| Crystal | Space group | System | Method | Remark | Mean electron mass [electron masses] | measured |
|---|---|---|---|---|---|---|
| Zn6S2Se3Te | P3m1 | +3% shear strain between [0001] and [1-100] | revPBE+D3(BJ) | - | 0.13 | - |
| Ca2TiSnO6 | Amm2 | - | GGA-PBE | - | 0.68 | - |
| Li2ZrTeO6 | R3 | - | GGA-PBEsol | - | 0.80 | - |
| ordered W0.5Mo0.5S2 | P-6m2 | -2% [11-20] uniaxial strain | PBE+D3(BJ) | doubtful | 0.53 | - |
| ordered Ge0.5Si0.5C | P-6m2 | -1% [0001] uniaxial strain | PBEsol+D3(BJ)-ATM | - | 0.34 | - |
| Lu2GaBiO6 | P-6m2 | - | DFT-LDA | - | 0.63 | - |
| 6H-SiC | P63mc | +3% biaxial strain in the (0001) plane | GFN1-xTB (tight binding) | - | 0.62 | unstrained SiC (6H, P63mc): electron mass = 0.61 m_e |
| WTeMo2O12 | P4 | -2.25% biaxial strain in the (100) plane | GGA-PBE | doubtful | 0.23 | - |
| Ga5AlN6 | Cm | -2.4% (001) biaxial strain | GGA-PBE | - | 0.20 | - |
| CdI2-type hafnium(IV) selenide | - | - | r2SCAN+rVV10 | - | 0.49 | - |
| SnZnTe2 | R3m | - | rev-vdW-DF2 | - | 0.32 | - |
| Bi2Te3 | R-3m | -1.5% biaxial strain in the (0001) plane | MS2 | - | 0.09 | unstrained Bi2Te3 (tetradymite, R-3m): electron mass = 0.58 m_e (density-of-states) |
| ordered Ga0.5In0.5N | Pmc21 | - | GGA-PBE | - | 0.05 | - |
| HfZr3O8 | Amm2 | -1% biaxial strain in the (001) plane | GGA-PBEsol | - | 0.81 | - |
| ordered In0.5Ga0.5Se0.25Te0.75 | Fmm2 | under biaxial strain of +3% in the (100) plane, other dimensions fixed | GGA-PBE | - | 0.18 | - |
| In2Ga3P4As | Imm2 | +0.8% biaxial strain in the (010) plane | GGA-PBE | - | 0.05 | - |
| ScGaN2 | P3m1 | - | GGA-PBEsol | - | 0.21 | - |
| Al3P2As | P3m1 | - | GGA-PBE | - | 0.33 | - |
| rock-salt LiCl | Fm-3m | +0.8% biaxial strain in the (110) plane | GGA-PBEsol | - | 0.46 | - |
| Sr2BiTaO6 | Pmm2 | using the Ba2BiTaO6 cell parameters | GGA-PBEsol | doubtful | 0.98 | - |
| BaFBr | P4/nmm | using the BaFCl cell parameters | PBEsol+D3 | - | 0.50 | - |
| ordered W0.75Mo0.25S2 | Imm2 | - | optB88-vdW | doubtful | 0.63 | - |
| ordered Cd2MnSe1.5Te1.5 | Pm | - | r2SCAN meta-GGA | - | 0.08 | - |
| antifluorite disodium telluride | - | - | GGA-PBE | - | 0.22 | - |